Computed values

the aqueous etch step in which H2O, aided by ethylenediamine (en), breaks the Si-O bond of the SiO2 model cluster SiF3-OSi(OH)3 (3 additional explicit H₂O, etchant at 1 mol L⁻¹, associative reaction path) was studied in ωB97M-V/C-PCM//B3LYP-D4 (remark: this method missed its lab check), where its free energy of the pre-reaction complex with respect to the isolated reactants at 25 °C equals -3.9 kJ mol⁻¹, its G_rel of the 1st TS (forming Si–O bond, 25 °C, zero at separated reactants) equals 6.9 kJ mol⁻¹, its G_rel of the 1st intermediate (adduct, T = 25 °C, referenced to separated reactants) equals -5.3 kJ mol⁻¹, its G_rel of the 2nd TS (2 H transfers, T = 25 °C, zero at isolated reactants) equals 1.1 kJ mol⁻¹, its Gibbs energy ΔG of the 2nd intermediate (addition complex) relative to the infinitely separated reactants at 25 °C equals -62.0 kJ mol⁻¹ and its Gibbs energy at 25 °C of the third activated complex (formation of the Si–O bond and transfer of hydrogen) taking the separated reactants as zero equals -26.2 kJ mol⁻¹.

amorphous-phase Al3V (from a melt-quench simulation) was studied in PBEsol (remark: a learned potential made the glass), where its minimum V–V nearest-neighbour separation equals 2.24 Å, its d_min(V–Al) equals 2.44 Å and its minimum Al–Al nearest-neighbour separation equals 2.48 Å.

Within r²SCAN+rVV10, ZrO2:La,V (6.25 and 6.25 cat%, respectively) in the monoclinic P21/c phase (stress-free, Zr28La2V2O64 SQS supercell, one configuration) (remark: not checked against measurements) is found to have a bulk modulus (Voigt–Reuss–Hill average) of 188 GPa and a G_H of 71 GPa.

Within PBE0-D3(BJ)//ωB97X-D3(BJ), gaseous RuF6⁺ (quartet, cation of: ruthenium hexafluoride) (remark: the doublet is spin-contaminated, so the true gap may differ much; a ground state's spin is unsure; the ion may have a lower form) is found to have a doublet-state electronic energy with respect to the quartet state of 0.00 eV.

Within transition-state theory on rev-vdW-DF2//r²SCAN+rVV10, the reaction Si-H* + RuO4 → Si-(RuO4·H)* on β-phase Si3N4 (0001) facet with areal densities [Si-H] = 6.0 nm⁻² and [NH] = 6.0 nm⁻² (1.50 nm² periodic slab, gas held at 10 Pa) (remark: this method missed its lab check on sticking probabilities; an electron probably moves on adsorption) is found to have a log₁₀ of the net reaction rate per surface site (s⁻¹) at 150 °C, side reactions ignored of 2.8, a log₁₀ of the net reaction rate per surface site (s⁻¹) at 250 °C, side reactions ignored of 2.5, a log₁₀ of the net reaction rate per surface site (s⁻¹) at 350 °C, side reactions ignored of 2.3 and a log₁₀ of the net reaction rate per surface site (s⁻¹) at 450 °C, side reactions ignored of 2.2.

Within B2GP-PLYP-D3(BJ)//ωB97X-D3(BJ), the gas-phase dissociation Ru(chd)(CO)3 → Ru(chd)(CO)2 + CO (chd: 1,3-cyclohexadiene) (remark: not checked against measurements) is found to have an energy required to break the bond at T = 0 K of 1.82 eV.

Within ωB97M(2)//PBE0-D3(BJ), the gas-phase reaction MoHBr5 → MoBr4 + HBr (remark: not checked against measurements) is found to have a ΔH(298 K) of reaction of -89.8 kJ mol⁻¹.

Within harmonic transition-state theory on optB88-vdW//rev-vdW-DF2, the reaction HCl* + O* → OH* + Cl* on Co/Si-terminated CoSi(100) (remark: the same calculation in rev-vdW-DF2 missed its lab check on barriers; no saddle, as the path falls straight to the products) is found to have a log10 of the forward rate constant in s⁻¹ at 200 °C, per site at unit coverages of 10.7, a log10 of the forward rate constant in s⁻¹ at 300 °C, per site at unit coverages of 10.9, a log10 of the forward rate constant in s⁻¹ at 400 °C, per site at unit coverages of 11.1 and a lg(k_rev/s⁻¹) at 300 °C, site-normalised, unit coverages of 3.0.

an isolated Na atom on suspended single-layer h-BN containing a V_B, strained 4% biaxially in tension (at the top of the penetration barrier) was studied in r²SCAN+rVV10, where its distortion energy of the sheet equals 0.63 eV.

Within rev-vdW-DF2, HF* + * → F* + H* on Mo(321), with * a surface site (remark: this method missed its lab check) is found to have an activation energy (E_a) relative to the adsorbed reactant state of 0.11 eV and an apparent activation energy relative to the gas-phase reactant of -0.45 eV.

Within HSE06 on r²SCAN geometries, an O atom (bonded to 4 In; 3.17 Å from the defect) at an O vacancy holding two H (charge +2; as one H on metal and a hydroxyl; the missing O was bonded to 4 In; nearest metals In at 2.0 Å, In at 2.3 Å, In at 2.4 Å, In at 3.0 Å and In at 3.7 Å) in In2O3 in the amorphous state (remark: such values missed their lab check; a learned potential made the glass) is found to have a ¹⁷O QCC (C_Q) of -2.06 MHz.

Si0.5Ge0.5(100)-(2×1), with one Cl on each dimer atom, after replacing 3.3 Cl per nm² by F (in-plane supercell area: 1.23 nm2) was studied in rev-vdW-DF2//r²SCAN+rVV10 (remark: one random arrangement of the alloy; r2SCAN+rVV10 missed its lab check on level shifts), where its change in vacuum level on surface modification, aligned to the potential in the slab interior equals 0.30 eV.

An In atom (bonded to 6 O; 3.35 Å from the defect) at an O vacancy holding one H (charge -1; as H on metal; the missing O was bonded to 2 Ga and 1 Zn; nearest metals Ga at 1.9 Å, Zn at 2.5 Å, Ga at 2.9 Å, Ga at 3.1 Å and In at 3.6 Å) in InGaZnO4 in the amorphous state was studied in r2SCAN (remark: such values missed their lab check, which had only other elements; a learned potential made the glass; metals trap two of the electrons, and in HSE06 such forms are almost never as stable as charge +1; includes a lasting rearrangement of the glass), where its ¹¹⁵In NQCC (C_Q) equals 210 MHz and its electric-field-gradient (EFG) asymmetry η equals 0.89.

gas-phase HOCH2CH2OH fragmenting into HOCH2CH2O and atomic hydrogen (parent molecule: ethylene glycol) was studied in PBE0-D3(BJ)//ωB97X-D3(BJ) (remark: not checked against measurements), where its energy required to break the bond at T = 0 K equals 4.22 eV.

Within HSE06, B on Si's site next to B on Si's site in alpha-quartz SiO2 (P3221) (in its lowest form at each charge) (remark: the supercell may bias an open shell's anisotropy; not checked against measurements) is found to have a lowest principal value of the elastic dipole tensor for q = -1, E_F = E_VBM (positive = expansive) of -7.7 eV, a second-largest principal value of the elastic dipole tensor P_ij at q = -1 with the Fermi level at the valence band edge (positive sign for expansion) of -6.8 eV and a highest principal component of the elastic dipole tensor, P_max (charge state -1, Fermi level at the valence band maximum, positive for expansion of the host) of -3.1 eV.

RuO4 adsorbed on AlN(0001) with 3/4 ML NH2 and 1/4 ML NH3 on the top-layer Al atoms (1.00 nm² periodic slab model) was studied in transition-state theory on optB88-vdW//r²SCAN+rVV10 (remark: not checked against measurements; the polar slab has an unscreened field), where its k_B T² d ln k_des/dT for molecular desorption at 250 °C equals 0.43 eV, its lg(k_des/s⁻¹), molecular desorption, T = 150 °C equals 10.0, its lg(k_des/s⁻¹), molecular desorption, T = 250 °C equals 11.0, its lg(k_des/s⁻¹), molecular desorption, T = 350 °C equals 11.6 and its lg(k_des/s⁻¹), molecular desorption, T = 450 °C equals 12.1.

Within ωB97M-V//ωB97X-D3(BJ), the gas-phase dissociation SiMe3(dmp)⁺ (rearranged) → SiMe3 + dmp⁺ (rearranged) (dmp: 3-dimethylaminopropyl) (remark: not checked against measurements) is found to have a dissociation energy at 0 K of 1.59 eV.

An ordered monolayer of the thiol C12H23F3S (R-SH → RS* + H*, R = 12,12,12-trifluorododecyl, H* on a surface anion) on bare α-Al2O3(0001) slab (Γ = 3.41 molecules nm⁻², 2/cell) was studied in optB88-vdW on rev-vdW-DF2 geometries (remark: this kind of calculation missed its lab check; such changes were mostly too negative), where its work function shift relative to the uncoated surface, from the vacuum potential step in the absence of band bending equals 2.33 eV.

Within ωB97M-V/SMD//B3LYP-D4 with no outer waters, H2NSO3⁻ dissolved in water (singlet; ligand, in any protonation state: sulfamate) is found to have a net atomic charge of the most negative donor atom from IAO population analysis of -1.08 e and a most positive IAO partial charge among the hydrogen atoms of 0.327 e.

SiCl4/bixbyite-Y2O3(111) (clean surface) (coverage 0.52 per nm², reacted: split into SiCl3 (on O) and Cl (on Y), 1 Si-Cl bond opened) was studied in ωB97M-V//r²SCAN+rVV10 (remark: not checked against measurements; other products may be lower), where its reactive adsorption energy relative to the gas-phase molecule (negative = exothermic) equals -4.31 eV.

Within r²SCAN-D4//ωB97X-D3(BJ), the gas-phase dissociation SnH2(tBu) → SnH(tBu) + H (remark: not checked against measurements) is found to have an energy required to break the bond at T = 0 K of 2.18 eV.

Within r2SCAN, CaF2 (Fm-3m) (fluorite-type structure, in shear on (001) along [110], other stresses relaxed) is found to have a minimum eigenvalue of the acoustic tensor at 14% shear strain of 24.0 GPa and a minimum eigenvalue of the acoustic tensor at 17.5% shear strain of 18.7 GPa.

Within RPBE//rev-vdW-DF2, the reaction Al(hfac)Cl* → AlCl* + hfac* on Al-terminated θ-CuAl2(001) (hfac: hexafluoroacetylacetonate) (remark: DFT didn't follow the whole path) is found to have an activation energy (E_a) relative to the adsorbed reactant state of 0.95 eV.

Within ωB97M-V//ωB97X-D3(BJ), the gas-phase dissociation Ga(CH2SiMe3)Cl2⁺ → GaCl2 + CH2SiMe3⁺ (rearranged) (remark: not checked against measurements) is found to have a dissociation energy at 0 K of 0.21 eV.

the gas-phase reaction Ru(C2H5)Cp(CO) + Si(OH)(NH2)3 → RuH(OSi(NH2)3)(C2H5)Cp(CO) (second reactant: a molecular model of a silanol on nitride; surface modeled: silicon nitride) was studied in PW6B95-D3(BJ)//ωB97X-D3(BJ) (remark: not checked against measurements), where its enthalpic barrier at 298 K from infinitely separated reactants along the singlet reaction path equals 87.7 kJ mol⁻¹.

Within ωB97M-V//ωB97X-D3(BJ), gas-phase fragmentation of the B(SiH3)Cl2⁻ anion to BCl2⁻ and neutral SiH3 (remark: not checked against measurements) is found to have a dissociation energy at 0 K of 3.07 eV.

Within dielectric-dependent r²SCAN hybrid on r²SCAN geometries, manganese on the gallium sublattice at a threading mixed dislocation with b = 1/3⟨11-23⟩ in gallium mononitride (P63mc, No. 186) (b = (1/3)⟨11-23⟩, u = [0001], gliding on (1-100), lowest-energy core of those found, linear defect density 1/(10.4 Å)) (remark: the same calculation in r2SCAN missed its lab check in Si; may not be converged with the cell's size) is found to have a defect–dislocation interaction energy at defect charge q = 0, with attraction counted as positive of 1.72 eV.

gaseous AsBr2 (name: arsenic dibromide) was studied in r²SCAN-D4//ωB97X-D3(BJ) (remark: not checked against measurements), where its vertical ionization energy equals 8.46 eV, its adiabatic ionization potential equals 8.40 eV and its EA_v equals 1.54 eV.

The reaction Si-N + H2O → Si-OH + H-N of one molecule with one Si-N bond in amorphous SiN:H network in which H makes up 20% of the atoms (Si44N62H26 cell) (one Si–N bond (1.74 Å, chosen for a low saddle-point energy), Si under attack 4-fold coordinated by N, leaving N shared by 1 H and 2 Si at 115° and 124° to the bond) was studied in PBE0-D3(BJ) on r²SCAN+rVV10 geometries (remark: the same calculation in r2SCAN+rVV10 missed its lab check on reaction energies; the glass is a bond-switching model; the attacked bond doesn't fully break), where its ΔE_rxn (vs. free molecule + empty glass, negative = favourable) equals -0.92 eV.

Within scalar-relativistic PBE0, an isolated system of one neutral manganese atom and one neutral iron atom (collision: head-on, energy: CM frame, electronic state: lowest found) (remark: not checked against measurements) is found to have a minimum internuclear distance at a collision energy of 1 eV of 1.905 Å, a minimum internuclear distance at a collision energy of 3 eV of 1.671 Å, a minimum internuclear distance at a collision energy of 10 eV of 1.317 Å, a minimum internuclear distance at a collision energy of 30 eV of 1.109 Å, a minimum internuclear distance at a collision energy of 100 eV of 0.893 Å and a minimum internuclear distance at a collision energy of 300 eV of 0.697 Å.

Within CCSD(T)//ωB97X-D3(BJ), the gas-phase dissociative ionization e⁻ + MeOH → CH3⁺ + OH + 2 e⁻ (parent molecule: methanol) is found to have a 0 K thermochemical limit for the reaction of 13.67 eV.

Within HSE06 on r²SCAN geometries, a Zn atom (bonded to 4 O; 3.81 Å from the defect) at an O vacancy holding two H (charge 0; as two H on metals; the missing O was bonded to 1 Ga and 3 Zn; nearest metals Zn at 2.0 Å, Zn at 2.1 Å, Ga at 2.6 Å, Zn at 2.8 Å and Zn at 3.3 Å) in amorphous In-Ga-Zn oxide (In:Ga:Zn = 1:3:6) (remark: such values missed their lab check; a learned potential made the glass) is found to have a ⁶⁷Zn quadrupole coupling constant (C_Q) of -32.7 MHz.